First-principles data

We ran r²SCAN on Ta2AlC on 4H-SiC(0001) and found that its interfacial energy is 0.62 J m⁻².
We ran r²SCAN on TaIr3 on Ga2AsP(001) and found that its interfacial energy is 0.74 J m⁻².